{"compound": "Nb₂VSi₂", "space_group": "P4/mbm, tetragonal", "system": "(101) surface plane, 12.4 Å thin film", "method": "DFT-PBEsol", "surface energy [J/m2]": 2.73}